{"compound": "Au6Ag5In", "space_group": "Immm", "system": "(0 0 1) slab, 18.2 Å thick", "method": "HSEsol", "vacuum work function [eV]": 4.58}
{"compound": "CaAg2SiSe4", "space_group": "I222", "system": "(100) surface, 7.0 Å film", "method": "r²SCAN", "remark": "doubtful: the cells may differ in a second way, such as a distortion that only some of them made, so their differences needn't come from the stated change", "specific surface energy [J/m2]": 0.23}
{"compound": "Hf3Zr2MnGaSb2", "space_group": "Amm2", "method": "PBEsol+SOC", "net magnetization [Bohr magnetons per atom]": 0.36}
{"compound": "tellurium(IV) iodide", "space_group": "P-1", "system": "Sb dopant on a Te site (SbTe), substituted fraction x = 1/6", "method": "r2SCAN+D3(BJ)", "remark": "doubtful: it includes the strain energy of another functional's geometry", "substitution energy E_sub [eV]": -0.27}
{"compound": "ilmenite CdTiO3", "space_group": "R-3", "method": "DSH", "median ħω of optical transitions [eV]": 9.143}
{"compound": "VWGeSi3", "space_group": "P4mm", "system": "(1 1 0) slab, 11.3 Å thick", "method": "LDA", "DOS near E_F (about ±0.2 eV) [states/eV per atom]": 0.650}
{"compound": "2H-NbS2", "space_group": "P63/mmc", "system": "V substituting for Nb, 1 in 8", "method": "rVV10", "substitution energy E_sub [eV]": 0.64}
{"compound": "Sr4MnRe3Si4", "space_group": "I-42m", "method": "r²SCAN", "remark": "not the ground state", "cell volume per atom [Å³/atom]": 24.8}